Compound  Case  Functional  Remark  Result
the aqueous cleavage of the Si-O bond of Si(CH2NH2)(OH)2-OSiH3 (a cluster model of a low-k film or a silane's monolayer) by HF with H3O⁺  3 further explicit waters, etchant at 1 mol/L, its parts already together, associative path  r2SCAN-D4/SMD//B3LYP-D4  this method missed its lab check; the change with temperature is unreliable  log10 of the reaction rate per bond in 1/s from the Eyring equation at 80 °C with the preassociated etchant complex at 1 M 9.0
the aqueous cleavage of the Al-N bond of Al(OH)2(H2O)-NHAl(OH)2(H2O) (a cluster model of AlN) by HO2⁻ (keeping its O-O bond)  3 further explicit waters, etchant at 1 mol/L, a path on which the metal first binds the new group  ωB97M-V/C-PCM//B3LYP-D4  this method missed its lab check; the change with temperature is unreliable; the metal has fewer neighbors than in many solids, so may react far more easily than its film; the metal may hold too few waters; ωB97M-V's barriers on metals are below measured ones; forms with a further bridge, which can be much lower, were left out  log10 k (Eyring, per bond, k in s⁻¹, 80 °C, 1 M etchant) 3.9
tin–oxygen bond rupture by the combined action of HF and H3O⁺ in water for the Sn(OH)3–OSi(OH)3 cluster representing tin silicate  3 more waters included explicitly, 1 mol dm⁻³ etchant with its components already associated, metal first takes up the new ligand  PBE0-D3(BJ)/SMD//B3LYP-D4  this method missed its lab check; the change with temperature is unreliable; the metal has fewer neighbors than in many solids, so may react far more easily than its film; the metal may hold too few waters; ωB97M-V's barriers on metals are below measured ones; forms with a further bridge, which can be much lower, were left out  log10 of the reaction rate per bond in 1/s from the Eyring equation at 80 °C with the preassociated etchant complex at 1 M 3.6
splitting of Si(CH3)(OH)2–OH (a cluster mimicking low-k organosilica) at the Si–O bond by HF and H3O⁺ acting together in water  microsolvated by 3 additional H2O, c(preassociated etchant) = 1 mol/L, associative path  r2SCAN-D4/SMD//B3LYP-D4  this method missed its lab check; the change with temperature is unreliable  log10 of the reaction rate per bond in 1/s from the Eyring equation at 80 °C with the preassociated etchant complex at 1 M 2.4
aqueous cleavage of the Si-O bond of Si(CH3)3-OSiH3 (a cluster model of a low-k organosilicate) by water (helped by NH4⁺)  1 M etchant, +3 explicit H2O, direct reaction, no adduct formed  ωB97M-V/C-PCM//B3LYP-D4  this method missed its lab check; the change with temperature is unreliable  log10 k (Eyring, per bond, k in s⁻¹, 80 °C, 1 M etchant) -7.2
the aqueous cleavage of the Si-N bond of Si(OH)3-NH2 (a cluster model of silicon nitride) by F⁻  1 further explicit water, etchant at 1 mol/L, associative path  PBE0-D3(BJ)/SMD//B3LYP-D4  this method missed its lab check; the change with temperature is unreliable; with so few waters the separated reactants lie too high, so the etchant seems too reactive; ωB97M-V's Si-N barriers are far below those from measured etch rates  log10 k (Eyring, per bond, k in s⁻¹, 80 °C, 1 M etchant) 8.8
Si–O bond cleavage in Si(OH)F2-OSiH3 (a cluster model of SiO2) by HF2⁻ in aqueous solution  3 additional explicit water molecules, 1 M etchant, associative mechanism  ωB97M-V/C-PCM//B3LYP-D4  this method missed its lab check; the change with temperature is unreliable  log10 k (Eyring, per bond, k in s⁻¹, 80 °C, 1 M etchant) 6.8
H3PO4-induced scission of the Ge–O linkage of Ge(OH)3-OH in the aqueous phase  3 additional explicit water molecules, 1 M etchant, associative mechanism  LC-ωPBE-D3(BJ)/SMD//B3LYP-D4  this method missed its lab check; the change with temperature is unreliable  log10 k (Eyring, per bond, k in s⁻¹, 80 °C, 1 M etchant) 5.2; log10 k (Eyring, per bond, k in s⁻¹, 160 °C, 1 M etchant) 4.6
the aqueous oxidation of the Ge-H bond of GeH2(SiH3)-H (a cluster model of SiGe) by peracetic acid  3 further explicit waters, etchant at 1 mol/L, one-step oxidation  r2SCAN-D4/SMD//B3LYP-D4  this method missed its lab check; the change with temperature is unreliable; B3LYP-D4 and ωB97M-V disagree, so the saddle may be misplaced; ωB97M-V's barriers for Ge and SiGe are far above those from measured etch rates  log10 k (Eyring, per bond, k in s⁻¹, 80 °C, 1 M etchant) 1.1
aqueous SiF3-OB(OH)2 + H2O reaction (Si-O cleavage, borosilicate glass cluster model)  extra explicit H2O: 3, medium: pure water, mechanism: associative  DLPNO-CCSD(T)/CBS//B3LYP-D4 plus ωB97M-V/SMD solvation  this method missed its lab check; the change with temperature is unreliable  common logarithm of the transition-state theory (TST) rate per bond per second in pure water at 80 °C 6.6; common logarithm of the transition-state theory (TST) rate per bond per second in pure water at 160 °C 6.4
aqueous-phase reaction of HF2⁻ with the hydrogen-terminated Si10 cage that cleaves the Si(OH)F-Si bond at an edge site representing the (100) surface  3 additional explicit water molecules, 1 M etchant, associative mechanism  ωB97M-V/C-PCM//B3LYP-D4  this method missed its lab check; the change with temperature is unreliable  log10 k (Eyring, per bond, k in s⁻¹, 80 °C, 1 M etchant) 7.3
NH3-aided aqueous reaction of water with the GaP model cluster Ga(OH)2(H2O)-PH2 that breaks the Ga–P bond  3 extra explicit H2O, [etchant] = 1 M, hydrolysis pathway  LC-ωPBE-D3(BJ)/SMD//B3LYP-D4  this method missed its lab check; the change with temperature is unreliable; the metal has fewer neighbors than in many solids, so may react far more easily than its film; the metal may hold too few waters; ωB97M-V's barriers on metals are below measured ones  log10 k (Eyring, per bond, k in s⁻¹, 80 °C, 1 M etchant) 3.1
aqueous germanium–hydrogen bond oxidation in the Ge(SiH3)2F–H cluster model of SiGe with HO2⁻ as the oxidizing agent  stepwise oxidative pathway, 1 M etchant, 3 added explicit waters  PBE0-D3(BJ)/SMD//B3LYP-D4  this method missed its lab check; the change with temperature is unreliable; ωB97M-V's barriers for Ge and SiGe are far above those from measured etch rates  log10 k (Eyring, per bond, k in s⁻¹, 80 °C, 1 M etchant) -1.8
the aqueous cleavage of the Ga-P bond of GaCl2(H2O)-PH2 (a cluster model of GaP) by OH⁻  3 further explicit waters, etchant at 1 mol/L, hydrolysis  ωB97M-V/C-PCM//B3LYP-D4  this method missed its lab check; the change with temperature is unreliable; the metal has fewer neighbors than in many solids, so may react far more easily than its film; the metal may hold too few waters; ωB97M-V's barriers on metals are below measured ones  log10 k (Eyring, per bond, k in s⁻¹, 80 °C, 1 M etchant) -2.9
cleavage of the Ge–H bond in the germanium cluster model Ge(GeH3)2F–H by HF in aqueous solution  3 additional explicit water molecules, 1 M etchant, associative mechanism  PBE0-D3(BJ)/SMD//B3LYP-D4  this method missed its lab check; the change with temperature is unreliable; ωB97M-V's barriers for Ge and SiGe are far above those from measured etch rates  log10 k (Eyring, per bond, k in s⁻¹, 80 °C, 1 M etchant) -5.4
ethylenediamine-assisted hydrolysis of the Si–O bond in Si(OH)2F-OSi(OH)3 (SiO2 cluster model) in aqueous solution  3 additional explicit water molecules, 1 M etchant, associative mechanism  PBE0-D3(BJ)/SMD//B3LYP-D4  this method missed its lab check; the change with temperature is unreliable  log10 k (Eyring, per bond, k in s⁻¹, 80 °C, 1 M etchant) 4.8
the aqueous cleavage of the Si-N bond of Si(OH)3-NHSiH3 (a cluster model of silicon nitride) by HF  3 further explicit waters, etchant at 1 mol/L, associative path  r2SCAN-D4/SMD//B3LYP-D4  this method missed its lab check; the change with temperature is unreliable; ωB97M-V's Si-N barriers are far below those from measured etch rates  log10 k (Eyring, per bond, k in s⁻¹, 80 °C, 1 M etchant) 5.4
Nb–O bond cleavage in NbO(OH)2-ONbO(OH)2 (a cluster model of Nb2O5) by H3PO4 in aqueous solution  pathway with the entering group first bound to the metal, at 1 M etchant with 3 more explicit waters  PBE0-D3(BJ)/SMD//B3LYP-D4  this method missed its lab check; the change with temperature is unreliable; rough, as its top isn't a saddle; the metal has fewer neighbors than in many solids, so may react far more easily than its film; the metal may hold too few waters; ωB97M-V's barriers on metals are below measured ones; forms with a further bridge, which can be much lower, were left out  log10 k (Eyring, per bond, k in s⁻¹, 80 °C, 1 M etchant) 7.0; log10 k (Eyring, per bond, k in s⁻¹, 160 °C, 1 M etchant) 8.0
cleavage of the Si–H bond in Si(OH)F2-H by aqueous HF  3 additional explicit water molecules, 1 M etchant, associative mechanism  ωB97M-V/C-PCM//B3LYP-D4  this method missed its lab check; the change with temperature is unreliable  log10 k (Eyring, per bond, k in s⁻¹, 80 °C, 1 M etchant) 1.5
the aqueous cleavage of the Si-O bond of Si(OH)2F-OSiH3 (a cluster model of SiO2) by H3PO4 with H3O⁺  3 further explicit waters, etchant at 1 mol/L, its parts already together, associative path  r2SCAN-D4/SMD//B3LYP-D4  this method missed its lab check; the change with temperature is unreliable  log10 of the reaction rate per bond in 1/s from the Eyring equation at 80 °C with the preassociated etchant complex at 1 M 2.7; log10 of the reaction rate per bond in 1/s from the Eyring equation at 160 °C with the preassociated etchant complex at 1 M 2.6
aqueous cleavage of the Sn-O bond of Sn(OH)3-OZn(OH)(H2O)2 (a cluster model of an oxide of In, Ga, Zn or Sn, such as IGZO or ITO) by HF2⁻  pathway with the entering group first bound to the metal, at 1 M etchant with 3 more explicit waters  r2SCAN-D4/SMD//B3LYP-D4  this method missed its lab check; the change with temperature is unreliable; the metal has fewer neighbors than in many solids, so may react far more easily than its film; the metal may hold too few waters; ωB97M-V's barriers on metals are below measured ones; forms with a further bridge, which can be much lower, were left out  log10 k (Eyring, per bond, k in s⁻¹, 80 °C, 1 M etchant) 3.2
the aqueous cleavage of the Ge-H bond of Ge(GeH3)2(OH)-H (a cluster model of germanium) by water  3 further explicit waters, in pure water, direct path with no adduct  ωB97M-V/C-PCM//B3LYP-D4  this method missed its lab check; the change with temperature is unreliable; ωB97M-V's barriers for Ge and SiGe are far above those from measured etch rates  common logarithm of the transition-state theory (TST) rate per bond per second in pure water at 80 °C -14.5; common logarithm of the transition-state theory (TST) rate per bond per second in pure water at 160 °C -11.0
reaction of the silicon oxynitride model cluster Si(OSiH3)3-NHSiH3 with aqueous HF2⁻ to break the Si–N bond  3 additional explicit water molecules, 1 M etchant, associative mechanism  ωB97M-V/C-PCM//B3LYP-D4  this method missed its lab check; the change with temperature is unreliable; ωB97M-V's Si-N barriers are far below those from measured etch rates  log10 k (Eyring, per bond, k in s⁻¹, 80 °C, 1 M etchant) 2.9
Ti–O bond cleavage in TiF3-OTi(OH)3 (a cluster model of TiO2) by HF2⁻ in aqueous solution  pathway with the entering group first bound to the metal, at 1 M etchant with 3 more explicit waters  ωB97M-V/C-PCM//B3LYP-D4  this method missed its lab check; the change with temperature is unreliable; the metal has fewer neighbors than in many solids, so may react far more easily than its film; the metal may hold too few waters; ωB97M-V's barriers on metals are below measured ones; forms with a further bridge, which can be much lower, were left out  log10 k (Eyring, per bond, k in s⁻¹, 80 °C, 1 M etchant) 5.9
aqueous-phase hydrolysis of the Si-C linkage by H3O⁺ in the SiF3-CH3 cluster representing a low-κ organosilicate dielectric  2 additional explicit water molecules, 1 M etchant, associative mechanism  ωB97M-V/C-PCM//B3LYP-D4  this method missed its lab check; the change with temperature is unreliable; probably too high, as the hydronium must stay beside the bond  log10 k (Eyring, per bond, k in s⁻¹, 80 °C, 1 M etchant) -17.9; log10 k (Eyring, per bond, k in s⁻¹, 160 °C, 1 M etchant) -13.8
Ga–As bond cleavage in Ga(OH)2(H2O)-AsH2 (a cluster model of GaAs) by H3PO4 in aqueous solution  1 further explicit water, etchant at 1 mol/L, a path on which the metal first binds the new group  LC-ωPBE-D3(BJ)/SMD//B3LYP-D4  this method missed its lab check; the change with temperature is unreliable; the metal has fewer neighbors than in many solids, so may react far more easily than its film; the metal may hold too few waters; ωB97M-V's barriers on metals are below measured ones  log10 k (Eyring, per bond, k in s⁻¹, 80 °C, 1 M etchant) 5.7; log10 k (Eyring, per bond, k in s⁻¹, 160 °C, 1 M etchant) 7.2
aqueous cleavage of the Ga-O bond of Ga(OH)2(H2O)-OZn(OH)(H2O)2 (a cluster model of an oxide of In, Ga, Zn or Sn, such as IGZO or ITO) by F⁻  pathway with the entering group first bound to the metal, at 1 M etchant with 3 more explicit waters  LC-ωPBE-D3(BJ)/SMD//B3LYP-D4  this method missed its lab check; the change with temperature is unreliable; the metal has fewer neighbors than in many solids, so may react far more easily than its film; the metal may hold too few waters; ωB97M-V's barriers on metals are below measured ones; forms with a further bridge, which can be much lower, were left out  log10 k (Eyring, per bond, k in s⁻¹, 80 °C, 1 M etchant) 5.9
Si–O bond cleavage in Si(OH)F2-OSiH3 (a cluster model of SiO2) by H2PO4⁻ in aqueous solution  3 additional explicit water molecules, 1 M etchant, associative mechanism  r2SCAN-D4/SMD//B3LYP-D4  this method missed its lab check; the change with temperature is unreliable  log10 k (Eyring, per bond, k in s⁻¹, 80 °C, 1 M etchant) 7.4; log10 k (Eyring, per bond, k in s⁻¹, 160 °C, 1 M etchant) 6.6
aqueous cleavage of the Si-N bond of Si(OH)2-NH in the ring Si(OH)2NH(SiH2NH)3 (a cluster model of silicon nitride) by water  extra explicit H2O: 3, medium: pure water, mechanism: associative  r2SCAN-D4/SMD//B3LYP-D4  this method missed its lab check; the change with temperature is unreliable; a lower path may exist; ωB97M-V's Si-N barriers are far below those from measured etch rates  common logarithm of the transition-state theory (TST) rate per bond per second in pure water at 80 °C 0.8; common logarithm of the transition-state theory (TST) rate per bond per second in pure water at 160 °C 1.0
aqueous-phase Si–H bond breaking induced by F⁻ in the Si(SiH3)2(OH)–H cluster representing Si  3 additional explicit water molecules, 1 M etchant, associative mechanism  DLPNO-CCSD(T)/CBS//B3LYP-D4 plus ωB97M-V/SMD solvation  this method missed its lab check; the change with temperature is unreliable  log10 k (Eyring, per bond, k in s⁻¹, 80 °C, 1 M etchant) -2.8
In–P bond cleavage in In(OH)2(H2O)-PH2 (a cluster model of InP) by HBr in aqueous solution  3 more waters included explicitly, 1 mol dm⁻³ etchant with its components already associated, metal first takes up the new ligand  ωB97M-V/C-PCM//B3LYP-D4  this method missed its lab check; the change with temperature is unreliable; a lower path may exist; the metal has fewer neighbors than in many solids, so may react far more easily than its film; the metal may hold too few waters; ωB97M-V's barriers on metals are below measured ones  log10 of the reaction rate per bond in 1/s from the Eyring equation at 80 °C with the preassociated etchant complex at 1 M -7.0
aqueous reaction in which HCl breaks the Ge-Ge bond of the Ge model cluster GeH2(GeH3)-GeH3  1 M pre-complexed etchant, +3 explicit H2O, direct reaction, no adduct formed  LC-ωPBE-D3(BJ)/SMD//B3LYP-D4  this method missed its lab check; the change with temperature is unreliable; ωB97M-V's barriers for Ge and SiGe are far above those from measured etch rates  log10 of the reaction rate per bond in 1/s from the Eyring equation at 80 °C with the preassociated etchant complex at 1 M -10.6